Computed values

At the PET-OMAD-S (machine-learned potential) level, the (0001) Pt2ZnGe2 surface in #164 (10.3 Å film) shows a surface energy σ of 0.72 J m-2.
According to vdW-DF-cx, the (100) surface of CsVSe2 in C2/c (10.5 Å film) (remark: doubtful: it includes the strain energy of another functional's geometry) has a surface energy σ of 0.28 J m-2.
According to DFT (r2SCAN), the (010) PtPdSi2 surface in #11 (5.3 Å film) has a surface energy σ of 1.51 J m-2.
At the DFT (r2SCAN) level, the (100) Mg2LaPt2 surface in #139 (8.1 Å film) shows a surface energy σ of 1.13 J m-2.
According to PET-OMat-S (machine-learned potential), the (100) LaCo2AsN surface in #63 (5.6 Å film) has a surface energy σ of 1.33 J m-2.
At the HISS level, the (110) W4Pt5Cu surface in #123 (7.7 Å film) (remark: doubtful: it includes the strain energy of another functional's geometry) shows a surface energy σ of 2.86 J m-2.
At the MS-B86bl level, the (110) TiAgAl2 surface in #99 (6.3 Å film) (remark: doubtful: it includes the strain energy of another functional's geometry) shows a surface energy σ of 1.29 J m-2.
At the DFT (r2SCAN) level, the (110) La2BiTe surface in #141 (9.2 Å film) shows a surface energy σ of 0.86 J m-2.
At the SevenNet-l3i5 (machine-learned potential) level, the (110) Nb2MoCo surface in #123 (6.7 Å film) shows a surface energy σ of 1.81 J m-2.
According to PET-OMat-S (machine-learned potential), the (110) surface of ScTa4Fe5 in P4/mmm (4.3 Å film) has a surface energy σ of 2.09 J m-2.
At the vdW-DF-cx level, the (11-20) surface of KHBr2 in P63/mmc (5.1 Å film) (remark: doubtful: it includes the strain energy of another functional's geometry) shows a surface energy σ of 0.16 J m-2.
At the WC level, the (100) Ba2MgS2I2 surface in #139 (12.4 Å film) (remark: doubtful: it includes the strain energy of another functional's geometry) shows a surface energy σ of 0.52 J m-2.
According to hybrid DFT (HSE06), the (010) surface of Cd2HgS3 in Cmc21 (3.6 Å film) has a surface energy σ of 0.22 J m-2.
At the DFT (PBEsol) level, the (001) Ti2Nb surface in #139 (17.5 Å film) shows a surface energy σ of 1.74 J m-2.
According to WC, the (010) face of BiTaO4 (bismuth tantalate) in #8 (5.9 Å film) (remark: doubtful: it includes the strain energy of another functional's geometry) has a surface energy σ of 0.60 J m-2.
According to MACE-MPA-0 (machine-learned potential), the (110) pyrite-type ruthenium disulfide surface (5.9 Å film) has a surface energy σ of 1.65 J m-2.
At the DFT-LDA level, the (100) ordered ZnSe0.4Te0.6 surface in #44 (4.2 Å film) (remark: doubtful: it includes the strain energy of another functional's geometry) shows a surface energy σ of 0.45 J m-2.
At the DFT (r2SCAN) level, the (010) InAl2As3 surface in #31 (12.4 Å film) shows a surface energy σ of 0.62 J m-2.
According to hybrid DFT (HSE06), the (010) Sc2InN3 surface in #59 (9.1 Å film) (remark: doubtful: it includes the strain energy of another functional's geometry) has a surface energy σ of 1.13 J m-2.
According to HSE12s, the (010) surface of Ti3Ru in Cmcm (4.4 Å film) (remark: doubtful: it includes the strain energy of another functional's geometry) has a surface energy σ of 2.20 J m-2.
According to MACE-MPA-0 (machine-learned potential), the (100) WMo2Ge6 surface in #69 (4.7 Å film) has a surface energy σ of 1.26 J m-2.
At the DFT (PBEsol) level, the (110) ZrInSn2 surface in #123 (10.9 Å film) shows a surface energy σ of 0.74 J m-2.
According to HISS, the (010) Pd6ZnIn5 surface in #12 (6.8 Å film) (remark: doubtful: it includes the strain energy of another functional's geometry) has a surface energy σ of 0.96 J m-2.
At the EAM (force field) level, the (010) Mo3Ag surface in #65 (8.7 Å film) shows a surface energy σ of 1.74 J m-2.
At the HISS level, the (100) Au2Cu8Si surface in #12 (12.7 Å film) (remark: doubtful: it includes the strain energy of another functional's geometry) shows a surface energy σ of 1.36 J m-2.
At the SevenNet-l3i5 (machine-learned potential) level, the (100) BaFe2Se4 surface in #87 (7.7 Å film) shows a surface energy σ of 0.07 J m-2.
According to DFT-LDA, the (11-20) surface of TlCdInBr6 in P312 (3.5 Å film) (remark: doubtful: it includes the strain energy of another functional's geometry) has a surface energy σ of 0.20 J m-2.
According to BEEF-vdW, the (110) surface of ScHfIrCo in F-43m (9.0 Å film) (remark: doubtful: it includes the strain energy of another functional's geometry) has a surface energy σ of 1.83 J m-2.
According to DFT (r2SCAN), the (001) face of BaWO4 (barium tungstate) in #11 (7.3 Å film) has a surface energy σ of 0.39 J m-2.
According to DFT (r2SCAN), the (010) Sc5ZrRh6 surface in #65 (6.7 Å film) has a surface energy σ of 1.70 J m-2.
According to rMS-RPBEl, the (001) surface of BaAg2HfSe4 in I222 (4.2 Å film) (remark: doubtful: it includes the strain energy of another functional's geometry) has a surface energy σ of 0.10 J m-2.
According to PET-OMat-S (machine-learned potential), the (11-20) face of ZnTe (zinc telluride) in #181 (11.4 Å film) has a surface energy σ of 0.27 J m-2. As measured, ZnTe (F-43m) has a surface energy of 0.56 J/m² ((110) face, fracture energy, fracture experiments).